Ag2ScInSe4 (I-4) / r2SCAN+rVV10 / first moment of the normalized silver partial phonon density of states 71 cm^-1 / first moment of the normalized scandium partial phonon density of states 224 cm^-1 / first moment of the normalized indium partial phonon density of states 121 cm^-1 / first moment of the normalized selenium partial phonon density of states 141 cm^-1
6H-zinc(II) selenide, at T = 300 K / r²SCAN / lattice thermal conductivity κ_L 15 W/m·K / κ_L (isotopically pure) 16 W/m·K / lattice thermal conductivity at a grain size of 100 nm 6.6 W/m·K / lattice thermal diffusivity α_L 8.6 mm²/s / isochoric heat capacity per unit volume 1.73 MJ/(m³ K) / heat-capacity-weighted relative anharmonic linewidth (% of phonon frequency) 0.95; vs experiment: ZnSe (F-43m): thermal conductivity 18 W/(m K) (300 K, CVD material)
Sr2Sb2O5 (Pnma), at T = 300 K / r²SCAN / phononic part of the thermal conductivity for heat flow along the crystallographic a axis 1.5 W/m·K / lattice thermal conductivity along the b axis 4.0 W/m·K / c-axis lattice thermal conductivity 3.5 W/m·K
MgV2O4 (I41/a), at T = 600 K / r2SCAN+U / phononic part of the thermal conductivity for heat flow along the crystallographic a axis 15 W/m·K / lattice thermal conductivity along the b axis 15 W/m·K / c-axis lattice thermal conductivity 15 W/m·K
Cu4ZrS4 (I-42m) / r²SCAN / frequency of the highest polar LO mode 437 cm^-1
wadeite-type Rb2TiSi3O9, electrons / HSE06 + spin-orbit coupling / maximum power factor divided by relaxation time at 300 K 27 ×10¹⁰ W/(m K² s) / maximum power factor divided by relaxation time at 600 K 29 ×10¹⁰ W/(m K² s) / maximum power factor divided by relaxation time at 900 K 25 ×10¹⁰ W/(m K² s)
CdSiN2 (Pna21), electrons / HSE06 + spin-orbit coupling / maximum power factor divided by relaxation time at 300 K 2.4 ×10¹⁰ W/(m K² s) / maximum power factor divided by relaxation time at 600 K 6.6 ×10¹⁰ W/(m K² s) / maximum power factor divided by relaxation time at 900 K 12 ×10¹⁰ W/(m K² s)
ordered CdGe0.5Si0.5As2 (I-4), at T = 300 K / r2SCAN+rVV10 / median MFP of heat-carrying phonons 210 nm / median group velocity v_g of the heat carriers 2.2 km s⁻¹ / median relaxation time of heat-carrying phonons 88 ps
Na2W4O13 (C2/m) / r²SCAN / shortest W–O bond length 1.73 angstrom / shortest Na–O bond length 2.33 angstrom
Cs2IrTe3O12 (C2/m), at T = 300 K / r²SCAN / median MFP of heat-carrying phonons 45 nm / median group velocity v_g of the heat carriers 2.9 km s⁻¹ / median relaxation time of heat-carrying phonons 18 ps
α-Al2O3 (R-3c) / r²SCAN / ion-clamped dielectric constant 3.06 / ionic dielectric constant ε_ion 6.88 / refractive index 1.75 / birefringence 0.009 / below-gap reflectance 0.074 / clamped-ion polarisability 4.13 Å³ per formula unit; vs experiment: electronic permittivity 3.1 (single crystal, 300 K), refractive index 1.77 (sapphire, visible), size of the birefringence 0.0079 (sapphire, single crystal, at 900 nm)
LaScMoO6 (P312) / r²SCAN (remark: signs depend on the cell's orientation) / piezoelectric charge constant (d14) -19.5 pC/N / piezoelectric charge constant (d22) 3.5 pC/N
CaNiF6 (R-3), at 300 K / r2SCAN+U / wavenumber below which modes carry 50% of the heat in a polycrystal with 100 nm grains 46 cm^-1 / wavenumber below which modes carry 90% of the heat in a polycrystal with 100 nm grains 243 cm^-1
In2SnSe5 (P1) / r2SCAN and r2SCAN+rVV10 / ion-clamped dielectric constant 6.63 / ionic dielectric constant ε_ion 4.30 / refractive index 2.58 / birefringence 0.419 / below-gap reflectance 0.194 / clamped-ion polarisability 39.8 Å³ per formula unit
ordered Ga0.8Al0.2Sb (R3m) / r2SCAN+rVV10 / F_vib(50 K) 28 meV/atom / F_vib(100 K) 23 meV/atom / F_vib(200 K) 1 meV/atom / F_vib(298 K) -33 meV/atom / F_vib(600 K) -178 meV/atom / F_vib(1000 K) -430 meV/atom
Ca2AlCrO5 (Ima2) / r2SCAN+U / root-mean-square displacement of Ca along one axis at 0 K 0.047 angstrom / root-mean-square displacement of Al along one axis at 0 K 0.042 angstrom / root-mean-square displacement of Cr along one axis at 0 K 0.036 angstrom / root-mean-square displacement of O along one axis at 0 K 0.056 angstrom
BaFe2(P2O7)2 (C2/c) / r2SCAN+U / P rms displacement from equilibrium along a, ⟨u_a²⟩^(1/2), at 298 K 0.067 angstrom / rms vibrational amplitude of P in the b direction at 298 K 0.074 angstrom / r.m.s. amplitude of thermal vibration of P along the c-axis at T = 298 K 0.073 angstrom / O rms displacement from equilibrium along a, ⟨u_a²⟩^(1/2), at 298 K 0.097 angstrom / rms vibrational amplitude of O in the b direction at 298 K 0.096 angstrom / r.m.s. amplitude of thermal vibration of O along the c-axis at T = 298 K 0.102 angstrom
Y3VO6 (R-3), at T = 600 K / r2SCAN+U / median MFP of heat-carrying phonons 10 nm / median group velocity v_g of the heat carriers 3.2 km s⁻¹ / median relaxation time of heat-carrying phonons 2.9 ps
Ba3MnSn2O9 (P-3m1) / r2SCAN+U / phonon cutoff frequency 757 cm^-1 / highest long-wavelength LO phonon frequency ω_LO 756 cm^-1 / arithmetic mean of the phonon frequencies 298 cm^-1 / Debye temperature θ_D from the average phonon frequency 571 K / largest phonon band gap 52 cm^-1 / ZPE 55.4 meV/atom
actinium oxychloride (P4/nmm), at T = 600 K / r²SCAN / phonon thermal conductivity in the a direction inside one 100 nm grain 2.9 W/m·K / lattice contribution to the thermal conductivity along b within one grain of size 100 nm 2.9 W/m·K / grain-interior phonon thermal conductivity parallel to c at 100 nm grain size 0.88 W/m·K
platinum(IV) sulfide (R-3m) / r2SCAN+rVV10 / r.m.s. amplitude of thermal vibration of Pt along the c-axis at T = 298 K 0.118 angstrom / √⟨u_⊥c²⟩ of Pt at 298 K 0.062 angstrom / r.m.s. amplitude of thermal vibration of S along the c-axis at T = 298 K 0.120 angstrom / √⟨u_⊥c²⟩ of S at 298 K 0.079 angstrom
RbAu(SeO4)2 (C2/m) / r²SCAN / shortest Se–O bond length 1.61 angstrom / shortest Au–O bond length 2.00 angstrom / shortest Rb–O bond length 2.89 angstrom
InPSe2S2 (C2) / r2SCAN+rVV10 and r2SCAN / stiffness coefficient c46 -1.0 GPa
pyrochlore Tl2Pt2O7, holes / HSE06 + spin-orbit coupling / Seebeck coefficient at 300 K and a carrier concentration of 1e+18 cm⁻³ 528 uV/K / Seebeck coefficient at 300 K and a carrier concentration of 1e+19 cm⁻³ 332 uV/K / Seebeck coefficient at 300 K and a carrier concentration of 1e+20 cm⁻³ 152 uV/K / Seebeck coefficient at 300 K and a carrier concentration of 1e+21 cm⁻³ 48 uV/K